Co substituting for Si at the Σ5 (310)[001] symmetric tilt grain boundary in fluorite CoSi2, one antisite atom per 0.89 nm² / RPBE (remark: not checked against measurements; the host has moments that may be an artifact; the fracture surfaces are metastable) / Rice-Wang change in work of separation per antisite atom, with the antisite atom left at its as-cleaved site (negative = embrittling) -0.39 eV
SrNi2Ge [P63/mmc] / r2SCAN (remark: not checked against measurements) / Fermi surface area (both spin channels included) 28.4 Å⁻² / mean Fermi velocity vF 6.32 ×10⁵ m/s / N(EF) 0.549 states/(eV atom)
solid Ir(hfac)(C2H4)2, molecular crystal, space group Pnma, 4 formula units per primitive cell, hypothetical packing copied from the Rh analogue / r2SCAN+rVV10//rev-vdW-DF2 (remark: the same calculation in rev-vdW-DF2 missed its lab check on differences between like compounds) / static sublimation energy without vibrational contributions 110.2 kJ mol⁻¹ / enthalpy of sublimation at 298 K, estimated as the static sublimation energy minus 2RT 105.2 kJ mol⁻¹
gas-phase reaction SiH3Et → SiH4 + C2H4 / transition-state theory on ωB97M(2)//PBE0-D3(BJ) (remark: not checked against measurements) / log10 of the high-pressure-limit rate constant in s⁻¹ at 200 °C -25.2 / log10 of the high-pressure-limit rate constant in s⁻¹ at 300 °C -18.6 / log10 of the high-pressure-limit rate constant in s⁻¹ at 400 °C -13.9
Mo(NMe2)4 adsorbed on β-Si3N4(0001) with 6.0 NH2 and 6.0 NH per nm², coverage 0.67 per nm², intact / ωB97M-V//r2SCAN+rVV10 (remark: not checked against measurements) / E_ads (negative for stable adsorption) -0.70 eV
the aqueous cleavage of the Si-N bond of SiF3-NHSiH3 (a cluster model of silicon nitride) by water (helped by H3PO4), 3 further explicit waters, etchant at 1 mol/L, associative path / ωB97M-V/C-PCM//B3LYP-D4 (remark: this method missed its lab check; no saddle was found, so a constrained structure stands in for it) / activation free energy from the separated reactants to the first transition state (Si–O bond formation) at 25 °C 29.6 kJ mol⁻¹ / free-energy change at 25 °C on going from the separated reactants to the sixth transition state (cleavage of the Si-N bond) 5.0 kJ mol⁻¹
gaseous MoCl2(OMe), name: dichloro(methoxo)molybdenum / CCSD(T)//ωB97X-D3(BJ) (remark: not checked against measurements) / VIE 8.64 eV / AIE 7.96 eV / electron affinity at the fixed neutral geometry 1.11 eV / electron affinity (adiabatic) 1.69 eV / vertical detachment energy of the anion 2.65 eV
an isolated pair of neutral Ag and La atoms, lowest electronic state found, spin-unrestricted / scalar-relativistic CCSD(T) (remark: unlike r2SCAN's) / net number of unpaired spins at a separation of 0.6 Å 4 / net number of unpaired spins at a separation of 2.2 Å 0.00 / net number of unpaired spins at a separation of 2.4 Å 0.00
RuCp(CO) adsorbed on Ru(10-15) / r2SCAN+rVV10//rev-vdW-DF2 (remark: the same calculation in rev-vdW-DF2 missed its lab check) / formation energy w.r.t. Ru(s) + CH4(g) + H2O(g) + H2(g) 4.76 eV
clean AlN (11-20) facet, reaction Ga (adatom) + Al (top layer) → Ga (top layer) + Al (adatom) (an adatom's exchange into the top layer), 1.07 nm² cell / HSE06-D3(BJ)//r2SCAN+rVV10 (remark: not checked against measurements) / activation energy barrier (Ea) 2.88 eV / barrier for the reverse reaction 1.10 eV
the gas-phase reaction SiCl3(CH2CH2CH3) + Si(O)(OSiH3)3 → SiCl3(CH2CH2CH2) + Si(OH)(OSiH3)3, second reactant: a molecular model of a non-bridging oxygen, which is an Si-O radical; surface modeled: silica / ωB97X-D3(BJ) / r(O–H) for the bond formed in the second product 0.96 Å / Mayer bond order between the newly bonded O and H atoms in the second product 0.93 / Hirshfeld net atomic charge on the oxygen atom at the site of reaction in the second product -0.31 e
the Σ11 (441)/(-2-25)[1-10] asymmetric tilt grain boundary in CsCl-type IrAl / r2SCAN / minimum Al-Al internuclear distance 2.83 Å / minimum Al-Ir distance 2.34 Å / minimum Ir-Ir internuclear distance 2.56 Å